Computed values

PBE gives HfZrNiP (space group Pm, monoclinic) a volume per atom of 16.5 Å³ per atom.